DFT results

Within r2SCAN+rVV10//rev-vdW-DF2, the reaction MoCp2* + O* → Mo(Cp)* + cyclo[CH(O)CHCHCHCH]* on Mo(110) (remark: the same calculation in rev-vdW-DF2 missed its lab check; only an estimate, as no saddle converged) is found to have an activation barrier from the separately adsorbed reactants of 2.18 eV.

Within optB88-vdW//rev-vdW-DF2, the CH₃C(CH)CHC(C)CH₂ + O → CH₃C(C)CHC(C)CH₂ + OH reaction with all species adsorbed on Ru(101̄5) (remark: the same calculation in rev-vdW-DF2 missed its lab check; a much lower path may exist) is found to have an activation barrier from the separately adsorbed reactants of 1.97 eV.

Within RPBE//rev-vdW-DF2, the CH₂CHCHCH₂ + O → CH₂CHCCH₂ + OH reaction with all species adsorbed on Rh(211) is found to have an activation barrier from the separately adsorbed reactants of 2.20 eV.

Within rev-vdW-DF2, the reaction Ir(Me-amd)(CO)2* + H* → Ir(CO)2* + HMe-amd* on Ir(111) (HMe-amd: N,N'-dimethylacetamidine, Me-amd: N,N'-dimethylacetamidinate) (remark: this method missed its lab check; DFT didn't follow the whole path) is found to have an activation barrier from the separately adsorbed reactants of 1.06 eV.

Within RPBE//rev-vdW-DF2, the reaction SiCH3* + H* → CH4* + Si* on Si-terminated TiSi(210) (axes b < c < a) (remark: a lower path, on which other bonds change too, may exist) is found to have an activation barrier from the separately adsorbed reactants of 1.81 eV.